With G0W0 with spin-orbit coupling, we obtain for TaO(PO4) (space group P4/n) a computed band gap of 6.33 eV.
With DFT-r2SCAN, we obtain for MgCdZn2Te4 (space group I-42m) a computed band gap of 1.79 eV.
With DFT-r2SCAN, we obtain for monoclinic Nb2NiAs (space group P21/m) a computed band gap of 0.00 eV.
With DFT-HSE06, we obtain for monoclinic Na2ZnO2 (space group P21/c) a computed band gap of 3.12 eV.
Calculations on triclinic K4Bi2O5 (space group P-1) with DFT-r2SCAN yield a computed band gap of 3.01 eV.
Calculations on orthorhombic KTiTaO5 (space group Pnma) with r2SCANh yield a computed band gap of 4.52 eV.
With DD-r2SCANH with spin-orbit coupling, we obtain for stannite CuZn2GaS4 a computed band gap of 2.98 eV.
Calculations on hexagonal YCdPb (space group P-62m) with DFT-r2SCAN yield a computed band gap of 0.00 eV.
Calculations on orthorhombic Zn3Sn2O7 (space group Cmc21) with DFT-HSE06 yield a computed band gap of 2.99 eV.
Calculations on orthorhombic ScSeBr (space group Pmmn) with DFT-HSE06 yield a computed band gap of 2.37 eV.
Calculations on AgHfF6 (space group C2/m) with DFT-r2SCAN yield a computed band gap of 0.91 eV.
With DFT-HSE06, we obtain for perovskite TmRhO3 (remark: 4f levels left out) a computed band gap of 2.81 eV.